{"compound": "clean (0001)-oriented α-Al₂O₃ slab", "system": "reaction Al* + 3 H(Me2amd)(g) → Al vacancy holding 3 H + Al(Me2amd)3(g) (Me2amd = N,N'-dimethylacetamidinate) at a top Al atom (originally bonded to 3 O), surface unit cell of 1.37 nm²", "method": "r2SCAN+rVV10", "remark": "this method missed its lab check on which materials etch", "energy of the overall reaction per atom removed [eV]": -1.08}
{"compound": "gas-phase dissociation NiMe2⁺ → NiMe⁺ + CH3", "method": "ωB97M-V//ωB97X-D3(BJ)", "remark": "not checked against measurements", "dissociation energy (T = 0 K) [eV]": 2.20}